Computed values

When the Y_Sc^× defect in triclinic YScO3 (yttrium orthoscandate) (P-1, No. 2) (30-atom cell, from the pure elements) is calculated with PET-OMat-S+D3(BJ) (machine-learned potential), the ΔE_f is -0.17 eV. We ran PBE+rVV10L on a sheet of rhombohedral Bi2Se3 (R-3m) (1 layer) and found that its electron affinity χ is 5.03 eV. When monoclinic Al4As2PSb (Pm, No. 6) is calculated with PBE, the directionally averaged hole effective mass (harmonic mean) is 0.237 m0, the Hill shear modulus is 37.73 GPa, the VRH Young's modulus is 94.71 GPa, the Γ-point frequency of the computational cell's topmost phonon branch is 392.3 1/cm, the excess enthalpy over a mechanical mixture of Amm2 Al4As3Sb and Amm2 Al4P3Sb is 2.897 meV atom⁻¹ and the Poisson's ratio ν_H in the Hill approximation is 0.255. We ran AM05 on the (110) face of tetragonal Hf2CN (P4/mmm, No. 123) (9.1 Å film) and found that its E_vac − E_F is 2.92 eV. We ran r2SCAN+rVV10 on a sheet of VS2 (P-3m1) (1 layer) and found that its N(E) within ~0.2 eV of E_F is 0.762 states/eV per atom. We ran r2SCAN on the (11-20) face of trigonal WNb2CN2 (P3m1, No. 156) (8.8 Å film) (remark: doubtful: it includes the strain energy of another functional's geometry) and found that its surface formation energy is 3.33 J/m^2. We ran MS2 on the (10-11) face of rhombohedral AlGaO3 (R-3, No. 148) (8.1 Å film) and found that its ionization potential (IP) is 7.42 eV. We ran PET-MAD-S 1.6 (machine-learned potential) on InGaNAs (P3m1) and found that its formation energy per atom is 0.10 eV per atom. When the (010) face of orthorhombic RuLi2Sb2 (Cmcm, No. 63) (21.0 Å film) is calculated with PBEsol, the E_vac − E_F is 3.82 eV. We ran HSE06@PBE on the V_Te^× defect (next to 3 Bi and 3 Ge) in a sheet of GeBi2Te4 (under +3% of biaxial strain in its plane, 28-atom cell) (remark: doubtful: the step to a band edge, which was taken from another method's bands, may not hold here) and found that its calculated widest gap in the density of states around E_F is 0.466 eV and its calculated HOMO-LUMO gap is 0.466 eV. When trigonal ordered AlAs0.5Sb0.5 (P3m1, No. 156) is calculated with PBE (remark: doubtful: the gap is so narrow that the bands may be inverted), the effective mass of electrons is 0.09 m0. When Y2ScAlO6 (R3) is calculated with PBEsol, the total (electronic + ionic) dielectric constant is 18.3. We ran PBE0@PBE on the (010) surface of β-Ga2Se3 (Cc) (17.5 Å film) and found that its calculated lowest direct bandgap is 2.882 eV. Measurements on bulk Ga2Se3 (β, Cc) find a band gap of 1.98 eV (300 K, electrical). We ran MACE-MPA-0+D3(BJ) (machine-learned potential) on the O_N defect (site 1 of 8) in monoclinic ordered Si0.5Ge2.5N4 (Pm, No. 6) (1 in 16) and found that its energy of substitution is -2.00 eV. We ran PBE on the S_P defect in tetragonal WP (tungsten monophosphide) (I41md, No. 109) (1 in 18) (remark: doubtful: it includes the strain energy of another functional's geometry) and found that its energy of substitution is 0.99 eV. When the (010) face of monoclinic Ga3InAs3Sb (Cm, No. 8) (4.2 Å film) is calculated with PBEsol, the ionization potential (IP) is 5.12 eV. We ran PBEsol on the Cl_O defect (site 4 of 5) in monoclinic La2Si2O7 (lanthanum pyrosilicate) (P21/m, No. 11) (1 in 28) and found that its energy of substitution is 5.53 eV. When monoclinic Zn3Cd2MgO6 (Cm, No. 8) is calculated with PBEsol, the directionally averaged hole effective mass (harmonic mean) is 0.452 m0, the Hill shear modulus is 29.66 GPa, the VRH Young's modulus is 82.35 GPa, the Γ-point frequency of the computational cell's topmost phonon branch is 558.4 1/cm, the excess enthalpy over a mechanical mixture of R3m MgZnO2 and R3m CdZnO2 is -3.141 meV atom⁻¹ and the Poisson's ratio ν_H in the Hill approximation is 0.388. When trigonal GaIn2AsSb2 (P3m1, No. 156) is calculated with PBE, the lowest optical phonon frequency at Γ (imaginary shown as negative) is 32.08 1/cm. We ran AM05 on the (101) face of tetragonal Zn2BaAs2 (11.7 Å film) and found that its surface formation energy is 0.70 J/m^2. When the (010) face of orthorhombic PbHgLa2Si2 (Imm2, No. 44) (4.6 Å film) is calculated with PBEsol, the N(E) within ~0.2 eV of E_F is 0.536 states/eV per atom. We ran r2SCAN on Mo substituting for Ti in Ti2CGe MAX phase (P63/mmc) (1 in 16) and found that its N(E) within ~0.4 eV of E_F is 0.422 states/eV per atom. We ran PBE on monoclinic Sn4Cd2S3Se3 (P2/m, No. 10) and found that its atomic volume is 25.6 Å^3/atom. When LN-type zinc tin trioxide is calculated with PBEsol (remark: doubtful), the total (electronic + ionic) dielectric constant is 16.1. We ran rev-vdW-DF2 on the (010) face of orthorhombic ordered NiSi0.5Ge0.5 (Pmc21, No. 26) (11.3 Å film) (remark: doubtful: it includes the strain energy of another functional's geometry) and found that its surface formation energy is 2.21 J/m^2. We ran HSEsol on the Sb_S defect (site 1 of 2) in a sheet of ordered GeS0.5Se0.5 (25% Sb) and found that its E_vac − E_F is 4.57 eV. When α-VSr2O4 (I4/mmm, No. 139) is calculated with r2SCAN, the magnetization M is 0.14 μB per atom. When the (100) surface of ZrPtGe2 (Pmn21) (4.1 Å film) is calculated with PBE, the E_vac − E_F is 4.47 eV. When Al2Fe2Co (C2/m) is calculated with MACE-MPA-0 (machine-learned potential) (remark: doubtful: the cell and its end members may not have kept one structure), the excess enthalpy over a mechanical mixture of I4/m Fe4Co and I4/m Al4Co is -138.2 meV atom⁻¹. When Ca4PSbO (I4mm) is calculated with HSEsol, the calculated lowest direct bandgap is 2.034 eV. We ran r2SCAN+rVV10 on the (100) surface of RhCuF8 (Imm2) (6.2 Å film) and found that its ionization potential (IP) is 9.04 eV. We ran LDA on the In_Hf defect (site 2 of 2) in orthorhombic ordered Hf0.75Zr0.25O2 (Pmm2, No. 25) (1 in 6) (remark: doubtful) and found that its cell spin magnetic moment is 0.008 μ_B and its highest spin magnetic moment among all atomic sites is 0.001 μ_B.